Simulation summary

When a neutral vacant O site (Va_O) in IrRuO4 [Cmmm] (O-rich chemical potentials) is calculated with r²SCAN, the formation energy is 3.81 eV.
We ran r²SCAN on a neutral vacant Ca site (Va_Ca) in Zn3IrCa [Cmcm] (Ca-rich chemical potentials) and found that its formation energy is 1.56 eV.
When a neutral vacant O site (Va_O) in ordered Sn0.5Ge0.5O2 [Cmmm] (O-rich chemical potentials) is calculated with r²SCAN, the formation energy is 4.17 eV.
When a neutral vacant Mn site (Va_Mn) in olivine MnPO4 (Mn-rich chemical potentials) is calculated with r2SCAN+U, the formation energy is 8.85 eV.
When a neutral vacant O site (Va_O) in delafossite GaCuO2 [R-3m] (O-rich chemical potentials) is calculated with HSE, the formation energy is 4.78 eV.
We ran r2SCAN+rVV10 on a neutral vacant Se site (Va_Se) in KSb2Se4 [P-1] (Se-rich chemical potentials) and found that its formation energy is 0.59 eV.
We ran r2SCAN+rVV10 on a neutral vacant Cu site (Va_Cu) in Cu2Lu3CsTe6 [C2/m] (Cu-rich chemical potentials) and found that its formation energy is 0.09 eV.
When a neutral vacant Nb site (Va_Nb) in Ga6NbZr [P4/mmm] (Nb-rich chemical potentials) is calculated with r²SCAN, the formation energy is 2.11 eV.
We ran r²SCAN on a neutral vacant Y site (Va_Y) in AlIr3Y2 [R-3m] (Y-rich chemical potentials) and found that its formation energy is 2.80 eV.
When a neutral vacant N site (Va_N) in Ca4NaB3N6 [Im-3m] (N-rich chemical potentials) is calculated with r²SCAN, the formation energy is 3.54 eV.
We ran r2SCAN+rVV10 on a neutral vacant Al site (Va_Al) in BiAl2Sb [I-42d] (Al-rich chemical potentials) and found that its formation energy is 2.36 eV.
When a neutral vacant Al site (Va_Al) in AlHo3C3 [Pmma] (Al-rich chemical potentials) is calculated with r2SCAN+rVV10, the formation energy is 2.77 eV.
We ran r2SCAN+U on a neutral vacant Mn site (Va_Mn) in MnMgAg2O4 [P2/m] (Mn-rich chemical potentials) and found that its formation energy is 9.29 eV.
We ran r²SCAN on a neutral Fe vacancy in Hf3MnFe8 [P3m1] (Fe-rich) and found that its formation energy is 2.29 eV.
We ran r2SCAN+D4 on a neutral vacant Se site (Va_Se) in Bi4GeSe7 [P-3m1] (Se-rich chemical potentials) and found that its formation energy is 1.81 eV.
When a neutral vacant Co site (Va_Co) in Ni2Co3 [R-3m] (Co-rich chemical potentials) is calculated with r²SCAN, the formation energy is 1.69 eV.